The (100) surface of LaFeSi (P4/nmm) (10.1 Å film) was studied in vdW-DF-C09 (remark: doubtful: it includes the strain energy of another functional's geometry), where its surface energy γ equals 1.8 J m⁻². monoclinic Hf₂Zr₃N₅ (100) (C2/m) (d_slab = 13.9 Å) was studied in DFT (PBEsol), where its surface energy γ equals 2.9 J m⁻². Within r2SCAN meta-GGA, tetragonal Pd₄S (100) (P4̄2₁c) (d_slab = 10.2 Å) (remark: doubtful: it includes the strain energy of another functional's geometry) is found to have a surface energy γ of 1.5 J m⁻². Within PET-OMat-S (machine-learned potential), tetragonal PtNi₃ (110) (P4/mmm) (d_slab = 3.7 Å) is found to have a surface energy γ of 2.1 J m⁻². rhombohedral InAlAsSb (112̄0) (R3m) (d_slab = 3.9 Å) was studied in PET-MAD-S 1.6 (machine-learned potential), where its surface energy γ equals 0.2 J m⁻². rhombohedral HfSiC₂ (112̄0) (R3m) (d_slab = 9.9 Å) was studied in DFT (PBE) (remark: doubtful: it includes the strain energy of another functional's geometry), where its surface energy γ equals 1.4 J m⁻². tetragonal RuCuAl₂ (110) (P4/mmm) (d_slab = 6.4 Å) was studied in PET-OMat-S (machine-learned potential), where its surface energy γ equals 1.7 J m⁻². rhombohedral InGa₄Sb₅ (112̄0) (R3m) (d_slab = 6.7 Å) was studied in DFT (PBE), where its surface energy γ equals 0.4 J m⁻². The (0001) surface of Sr3CrN3 (P63/m) (10.5 Å film) was studied in SevenNet-0 (machine-learned potential), where its surface energy γ equals 0.3 J m⁻². Within optB88-vdW, rhombohedral B₂NP (112̄0) (R3m) (d_slab = 5.8 Å) (remark: doubtful: it includes the strain energy of another functional's geometry) is found to have a surface energy γ of 0.2 J m⁻². Within SevenNet-0 (machine-learned potential), tetragonal Sc₃Al₂N₅ (110) (I4/mmm) (d_slab = 4.3 Å) is found to have a surface energy γ of 0.9 J m⁻². Within PET-MAD-S 1.6 (machine-learned potential), tetragonal TaGa₃ (100) (I4/mmm) (d_slab = 3.8 Å) is found to have a surface energy γ of 1.7 J m⁻².